DFT results

According to r2SCAN on HSE06 geometries, the complex formed by substitutional Ti on the In site and an In vacancy defect (Ti_In–Vac_In) in bixbyite In₂O₃ (charge -1, spin 1/2, on the In site with 6 O at a mean 2.18 Å and the In site with 6 O at a mean 2.19 Å, about C1 symmetry, nucleus: In with 6 O at 2.11 to 2.23 Å, 2.23 Å from the atom with the most spin) (remark: this charge is never the stable one; the isotropic part lacks core polarization) has an isotropic hyperfine coupling constant a_iso for ¹¹⁵In of -150 MHz and an anisotropic ¹¹⁵In hyperfine interaction constant b (A∥ = a + 2b) of 1.00 MHz.
According to PBEsol on HSE06 geometries, an O interstitial (Oᵢ) in InGaZnO₄ (P2/m) (Ga and Zn ordered in rows, charge +1, spin 1/2, about Cs symmetry, nucleus: In with 6 O at 2.09 to 2.27 Å, 2.99 Å from the atom with the most spin, mean of 2 alike) (remark: the state is in doubt; the isotropic part lacks core polarization) has an isotropic hyperfine coupling constant a_iso for ¹¹⁵In of -46.3 MHz and an anisotropic ¹¹⁵In hyperfine interaction constant b (A∥ = a + 2b) of 6.13 MHz.